DFT results

(11-20)-oriented ScCuS2 surface (P3m1), film thickness 5.6 Å by MACE-MPA-0 (machine-learned potential) → specific surface energy 0.7 J/m^2
Ti2AlC MAX phase (P63/mmc), (11-20) surface, 6.1 Å film by optB88-vdW (remark: doubtful: it includes the strain energy of another functional's geometry) → specific surface energy 2.7 J/m^2
(11-20)-oriented HgSiN2 surface (P3m1), film thickness 6.3 Å by PET-OMat-S (machine-learned potential) (remark: doubtful: the cells may differ in a second way, such as a distortion that only some of them made, so their differences needn't come from the stated change) → specific surface energy -0.3 J/m^2
(100)-oriented ordered Hf0.25Ti0.75 surface (Imm2), film thickness 9.0 Å by r²SCAN → specific surface energy 2.0 J/m^2
(001)-oriented ScAu2 surface (I4/mmm), film thickness 4.4 Å by PET-OMAD-S (machine-learned potential) → specific surface energy 1.4 J/m^2
(001)-oriented ZrNF surface (P2_1/c), film thickness 5.3 Å by PBEsol → specific surface energy 2.1 J/m^2
(10-10)-oriented hcp Ru surface (P6_3/mmc), film thickness 9.4 Å by PBEsol (remark: doubtful: it includes the strain energy of another functional's geometry) → specific surface energy 3.4 J/m^2
(001)-oriented rock-salt AlN surface, film thickness 4.0 Å by MACE-MPA-0+D3(BJ) (machine-learned potential) → specific surface energy 1.9 J/m^2